crystal	symmetry	system	method	remark	result
RuSi	Pm-3m	tantalum impurity atoms dissolved, element-rich limits at μi = μi(pure element) or where a vacancy formation energy reaches zero, other compounds neglected	RPBE on r2SCAN geometries	the same calculation in r2SCAN missed its lab check; may not be converged with the cell's size; this route is in doubt	Ru-rich equilibrium activation enthalpy of diffusion via V_Si, with its most stable site as the zero of energy 3.75 eV; equilibrium activation energy Q for diffusion via Si vacancies in the Si-rich limit, measured from its lowest-energy site 4.53 eV
CoSi2	Fm-3m	dissolved Pd, rich limits set by the pure elements or spontaneous vacancies, ignoring other compounds	r²SCAN	this method missed its lab check; this route is in doubt	Co-rich equilibrium activation enthalpy of diffusion via V_Si, with its most stable site as the zero of energy 3.47 eV; equilibrium activation energy Q for diffusion via Si vacancies in the Si-rich limit, measured from its lowest-energy site 5.34 eV